[r2SCAN] ordered Rb0.5Na0.5NbO3 [No. 6] (remark: without LO-TO splitting): maximum zone-center phonon frequency (no LO-TO splitting) = 826 cm⁻¹
[PET-OMat-S (machine-learned potential)] Ga2PdRh3 [No. 164] (remark: without LO-TO splitting): maximum zone-center phonon frequency (no LO-TO splitting) = 234 cm⁻¹
[PET-OMat-S (machine-learned potential)] MnV2 [No. 139], -0.5% equibiaxial strain in (110) (remark: without LO-TO splitting): maximum zone-center phonon frequency (no LO-TO splitting) = 361 cm⁻¹
[PBEsol] ordered LiAlSe1.5Te0.5 [No. 5] (remark: without LO-TO splitting): maximum zone-center phonon frequency (no LO-TO splitting) = 371 cm⁻¹
[PET-OMat-S (machine-learned potential)] SnAgAuPd [No. 119] (remark: doubtful: it relaxed to a cell whose proportions differ from the given one's by over 8%; without LO-TO splitting): maximum zone-center phonon frequency (no LO-TO splitting) = 127 cm⁻¹
[PET-OMAD-S (machine-learned potential)] Be2Hg2MgS5 [No. 44] (remark: without LO-TO splitting): maximum zone-center phonon frequency (no LO-TO splitting) = 561 cm⁻¹
[rVV10] Te2O2I7Br [P1] (remark: without LO-TO splitting): maximum zone-center phonon frequency (no LO-TO splitting) = 761 cm⁻¹
[PET-OMAD-S (machine-learned potential)] GaIn4NAs4 [No. 82] (remark: without LO-TO splitting): maximum zone-center phonon frequency (no LO-TO splitting) = 470 cm⁻¹
[SevenNet-0 (machine-learned potential)] Cs2PtI2Br2 [Pmm2] (remark: without LO-TO splitting): maximum zone-center phonon frequency (no LO-TO splitting) = 195 cm⁻¹
[r2SCAN] Cr2WV [No. 225] (remark: without LO-TO splitting): maximum zone-center phonon frequency (no LO-TO splitting) = 318 cm⁻¹
[PET-MAD-S 1.6 (machine-learned potential)] Rb2PtF4Cl2 [I4/mmm] (remark: without LO-TO splitting): maximum zone-center phonon frequency (no LO-TO splitting) = 560 cm⁻¹
[PET-OMAD-S (machine-learned potential)] Rh2BaP2 [No. 139] (remark: without LO-TO splitting): maximum zone-center phonon frequency (no LO-TO splitting) = 363 cm⁻¹